Calculated properties

crystal & symmetry & case & method & remark & result \\
\hline
amorphous As2Se3 & - & reaction As-As + HCl → As-Cl + H-As of one molecule with one As-As bond, at one 2.5 Å bond picked as typical, with the attacked As bonded to 2 Se and 1 As, and the leaving As to 2 Se and 1 As at angles of 89° and 101° to the bond & r2SCAN+rVV10 & this method missed its lab check on reaction energies; a learned potential made the glass & reaction energy (from the free gas and the empty glass, negative if favourable) 0.36 eV \\
NbN & P-6m2, hexagonal & C bound to the Nb vacancy, 1 N adjacent to C, host N shifted off the ideal sites, including the cost of creating the vacancy, reference states: diamond for C, pure Nb for the removed atom & RPBE on rescaled r2SCAN geometries & not checked against measurements & solution energy (without zero-point energy) 5.89 eV \\
non-crystalline Ga-Zn oxide of metal composition Ga:Zn = 1:1 & - & O atom (bonded to 3 Ga at 1.84 to 1.91 Å), pristine, quenched model 3 & HSE06 on r2SCAN geometries & such values missed their lab check; a learned potential made the glass & quadrupole coupling C_Q of ¹⁷O 5.78 MHz \\
isolated Cd atom on substrate-free 1T-ZrS2 single layer with a cross-layer S vacancy pair on nearest-neighbour top and bottom sites & - & - & rev-vdW-DF2 on r2SCAN+rVV10 geometries & not checked against measurements; the empty opening is metastable & barrier to pass through the sheet from where it lands 1.55 eV \\
monoclinic HfO2 & P21/c & Nb on Hf's site next to interstitial N, charge +1, spin 1/2, about C1 symmetry, nucleus: Hf with 6 O at 2.03 to 2.24 Å and 1 N at 2.21 Å, 2.21 Å from the atom with the most spin & r2SCAN on HSE06 geometries & this charge is never the stable one & net spin on the atom (in its Voronoi cell) 0.002 electrons \\
amorphous InGaZnO_x (In/Ga/Zn molar ratio 1/3/6) & - & Zn atom (neighbours O at 1.98, 2.03, 2.13 and 2.39 Å; H at 1.69 Å; nearest metal Zn at 2.84 Å; 1.69 Å from the defect) at interstitial H (charge -1; as H on metal; nearest metals Zn at 1.7 Å, Zn at 1.9 Å, Zn at 2.0 Å, Zn at 3.1 Å and Zn at 3.4 Å) & HSE06 ΔSCF on r2SCAN geometries & not checked against measurements; a learned potential made the glass; usually not the lowest form at this charge; includes a lasting rearrangement of the glass; without the cell's charged background, about 0.2 eV higher per unit of positive charge & core-level Zn 2p binding-energy shift (relative to its element's mean in the defect-free film) 0.38 eV \\
third transition state in the aqueous cleavage of the Si-C bond of SiF3-C≡CH (a cluster model of a low-k film, as made or after a plasma) by water & - & 3 further explicit waters, in pure water, associative path; at this point: Si-C breaks and 2 H transfers & B3LYP-D4/C-PCM & - & Si-C distance (bond to the leaving group) 2.221 Å; magnitude of the imaginary frequency 1055 cm-1 \\
B3 AlSb & - & O_i defect, neutral charge state & PBEsol (partly with r2SCAN force constants) + T-matrix and Boltzmann transport & the same calculation in r2SCAN missed its lab check; from a small supercell, whose images affect the defect strongly; rough, as an atom is too loosely held to be harmonic & lattice thermal conductivity at 300 K (1e17 defects/cm³) 40.7 W/(m K); lattice thermal conductivity at 300 K (1e18 defects/cm³) 40.1 W/(m K); lattice thermal conductivity at 300 K (1e19 defects/cm³) 36.0 W/(m K); lattice thermal conductivity at 300 K (1e20 defects/cm³) 22.2 W/(m K); lattice thermal conductivity at 300 K (1e21 defects/cm³) 8.67 W/(m K) \\
CH3CH(CH2)OH adsorbed on the Pt (111) facet & - & - & rev-vdW-DF2 & - & net Bader charge on the adsorbate 0.08 e; work function change on adsorption (one adsorbate per 1.29 nm²) -0.88 eV; highest harmonic wavenumber of the adsorbate 3533 cm-1 \\
a-InGaZnO4 at a low density of 5.53 g/cm³ & - & O vacancy holding one H (charge 0; as H on metal; the missing O was bonded to 1 In, 1 Ga and 1 Zn; nearest metals Ga at 1.7 Å, Zn at 2.2 Å, In at 2.3 Å, Ga at 2.8 Å and Ga at 3.3 Å) & LAK on r2SCAN geometries & not checked against measurements; a learned potential made the glass; it may ionize in a larger cell; this form is never the stable one in HSE06 & standard deviation of the whole ESR pattern from In, Ga and H hyperfine splittings 760.1 mT; standard deviation of the whole ESR pattern from In, Ga and H hyperfine splittings (without the nucleus that adds most) 32.2 mT; participation ratio of the spin (as a share of a cell of about 170 atoms) 0.033 \\
vapor-phase ligand metathesis of NiHCl with SiH4 giving NiH2 and SiH3Cl & - & - & r2SCAN-D4//ωB97X-D3(BJ) & not checked against measurements; a ground state's spin is unsure & reaction enthalpy at 298 K 61.6 kJ/mol \\
W2C & P-31m, trigonal & Sc diffusion by exchange with a vacancy, at a W lattice site with a paired W vacancy, rich limits bounded by the pure elements or by spontaneously forming vacancies, no competing compounds included & PBEsol on r2SCAN geometries & the same calculation in r2SCAN missed its lab check; diffusion in real samples may be far faster & activation energy of diffusion with equilibrium vacancies (W-rich) 5.08 eV; activation energy of diffusion with equilibrium vacancies (C-rich) 4.97 eV \\
substitutional Cl at the O site in a-InGaZnO with In:Ga:Zn = 1:2:1 & - & parent site O, CN = 3: Ga (1.85 Å), Zn (1.94 Å), In (2.27 Å) & hybrid DFT (HSE06) & a learned potential made the glass; not checked against measurements; one site in one model & Fermi level, counted upwards from the conduction band minimum, at which the ion takes two electrons and parts into a neutral O vacancy and a distant ion (charge +1) 0.24 eV \\
non-crystalline Ga-Zn oxide of metal composition Ga:Zn = 2:1 & - & Ga atom (neighbours O at 1.83, 1.88 and 1.90 Å; H at 1.56 Å; nearest metal Ga at 3.00 Å; 1.56 Å from the defect) at interstitial H (charge -1; as H on metal; nearest metals Ga at 1.6 Å, Ga at 2.7 Å, Zn at 3.0 Å, Zn at 3.0 Å and Ga at 3.1 Å) & DFT (r2SCAN) & such values missed their lab check; a learned potential made the glass; usually not the lowest form at this charge; the sign means little, as η is near 1 & quadrupole coupling C_Q of ⁷¹Ga -16.8 MHz; field-gradient asymmetry η 0.97 \\
otherwise H-passivated Ge(001)-2×1 surface & - & reaction SiH2Cl* + H* → SiH2* + HCl(g) (elimination from an adsorbed fragment; the group's Cl leaves with the other site's H) at neighbouring atoms of two dimers in one row (Ge-SiH2Cl and Ge-H), 2.56 nm² simulation cell & r2SCAN+rVV10 & not checked against measurements; the path ends above the lowest product, and the step's own rise may be far lower; the path's product lies well above the lowest & overall barrier (largest rise from any state to a later one, desorption included) 3.01 eV \\
thermal ALD of MoSi2 on Mo/Si-terminated tetragonal MoSi2(110) from MoBr4, then SiH3N(CH3)2 & - & doses: 10 Pa for 2 s then 100 Pa for 10 s, with 5 s purges & a mean-field microkinetic model on rev-vdW-DF2 (worse than guessing on published processes) & this model missed its lab check; growth from the precursor alone may be false; saturation is unsure, as dense layers rebuild the surface; self-limited growth & net Mo growth per cycle (300 °C) 6.2 atoms/nm²; net Si growth per cycle (300 °C) 12 atoms/nm² \\
bare Mo(110) & - & C atom (bonded to 2 H and C, and to 3 Mo of the surface; one of 2 alike) of intact adsorbed (2,4-dimethylpentadienyl)(ethylcyclopentadienyl)ruthenium, coverage 0.89 per nm² & r2SCAN ΔSCF on r2SCAN+rVV10 geometries & not checked against measurements; partly dissociated, with a bond stretched by over 18% & core-level C 1s binding-energy shift (relative to C bonded to 2 H, C and Ru in gaseous Ru(EtCp)(dmpd), after adding the adsorbate-free surface's work function) -0.06 eV; initial-state part of the C 1s shift (relative to C bonded to 2 H, C and Ru in gaseous Ru(EtCp)(dmpd), after adding the adsorbate-free surface's work function) 2.29 eV; final-state (screening) part of the C 1s shift (relative to C bonded to 2 H, C and Ru in gaseous Ru(EtCp)(dmpd), after adding the adsorbate-free surface's work function) -2.35 eV \\
vapor-phase ligand metathesis of Ti(CH3)Cl3 with Zn(C2H5)2 giving Ti(C2H5)Cl3 and Zn(C2H5)(CH3) & - & - & ωB97X-D3(BJ) & - & activation entropy at 298 K and 1 bar (from separated reactants, singlet path) -200.8 J/(mol K); zero-point contribution to the activation enthalpy (from separated reactants, singlet path) 8.4 kJ/mol \\
Ca- and W-codoped o-Hf0.5Zr0.5O2 (Pca2₁), Ca at 3.12% and W at 3.12% of the cation sublattice & - & fully relaxed, single Hf15Zr15CaWO64 SQS & r2SCAN+rVV10 & - & density 8.177 g/cm³; effective polar phonon frequency 304 cm-1 \\
otherwise clean Si0.75Ge0.25(001)-2×1 & - & band of the bend of SiH bonded to three Si (2 modes per cell) at the reacting site before the step Cl* + H* → HCl(g) (at the two atoms of one dimer (Si-Cl and Si-H)), slab model with a cell area of 2.4 nm² & DFT (PBEsol) & not checked against measurements & infrared intensity (per cell, field normal to the surface) 1.6 km/mol \\
Al3Hf & I4/mmm & interstitial N next to a vacancy of Hf, D022 structure & DFT (r2SCAN) & not checked against measurements & formation energy relative to that of N's most stable site (extreme Al-rich limit, where a native defect costs no energy) 0.15 eV; formation energy relative to that of N's most stable site (extreme Hf-rich limit, where a native defect costs no energy) 2.58 eV; formation energy relative to that of N's most stable site (chemical potentials midway between their two extremes) 1.36 eV \\
Hf(NH3)F4* fragmentation step giving HfF4* + NH3* on a HfN(100) slab with an Hf/N mixed termination & - & - & optB88-vdW//rev-vdW-DF2 & this method puts whole depositions too far uphill & reaction energy (each species adsorbed separately) 0.09 eV \\
S substituting for Cu at the coincidence interface of Al-terminated θ-CuAl2(001) with Ti(0001) & - & one solute atom per 1.08 nm², matched at 3:15 surface cells, rotated by 15°, Ti strained by 0.1% and -3.6% & RPBE & not checked against measurements; an idealized interface, with no sites tried inside the Ti; the partner has distorted; the interface was relaxed in a higher electronic state; the solute relaxes over 1 Å off that site & segregation energy from its most stable form, off the lattice sites beside an empty Cu site, in bulk CuAl2 (negative if bound) (most stable site) -2.07 eV \\
a 5-atom Mn cluster on Ir(111) & - & lowest heaped or upright form & r2SCAN+rVV10 & - & shortest Mn-Mn distance within the cluster 2.54 Å; shortest distance to a surface Ir atom 2.50 Å; net Bader charge on the cluster 2.36 e; net Hirshfeld spin moment on the cluster 5.0 μB; adhesion energy against the free cluster frozen in this shape (positive if bound) 12.97 eV \\